DFT results

- CaBi2S2O2 [Cm]: WC (remark: doubtful: it includes the strain energy of another functional's geometry) mixing enthalpy with respect to C2/m CaBi₂O₄ and C2/m CaBi₂S₄ 115.0 meV atom⁻¹